Calculated properties

Within r2SCAN, the (100) surface of monoclinic Dy2O3 (space group C2/m) (ending in half a plane of O over DyO) (remark: 4f levels left out) is found to have a filled surface states above valence top of 0.39 eV and a tensile surface stress averaged over directions of -0.3 N/m.

Within r2SCAN, a (0 1 0) slab of In1 N4 Ta1 Zn2 (space group Pmn21, #31) (outermost layer Zn2N2, subsurface InTaN) is found to have a filled surface states above valence top of 0.14 eV and a tensile surface stress averaged over directions of -1.0 N/m.

The (010) surface of BaRe2O8·H2O (space group P-1) (ending in half a plane of O2H4 over O) was studied in r2SCAN, where its filled surface states above valence top equals 0.27 eV, its empty surface states below conduction bottom equals 0.20 eV and its tensile surface stress averaged over directions equals 0.0 N/m.

A (1 0 0) slab of P2 S7 Zr1 (space group Fddd, #70) (outermost layer S, subsurface S and S) was studied in r2SCAN+rVV10, where its filled surface states above valence top equals 0.30 eV and its tensile surface stress averaged over directions equals 0.1 N/m.

Within r2SCAN+U, the (102) surface of Ca2FeO3Cl (space group P4/nmm) (ending in O over Fe, Ca, O and O) is found to have a filled surface states above valence top of 0.25 eV, an empty surface states below conduction bottom of 0.56 eV and a tensile surface stress averaged over directions of 1.3 N/m.

Within r2SCAN+U, a (1 1 2) slab of Cr3 Na1 O8 (space group C2/m, #12) (outermost layer O, subsurface O) is found to have a filled surface states above valence top of 0.33 eV and a tensile surface stress averaged over directions of 0.2 N/m.

Within r2SCAN+U, a (0 0 1) slab of Co2 K6 O7 (space group P21/c, #14) (outermost layer O, subsurface K and CoO) is found to have a filled surface states above valence top of 0.41 eV and a tensile surface stress averaged over directions of 0.4 N/m.

Within r2SCAN, the (100) surface of Ca2RuO4 (space group Pbca) (ending in O over O and Ca2Ru) is found to have a filled surface states above valence top of 0.13 eV and a tensile surface stress averaged over directions of 0.7 N/m.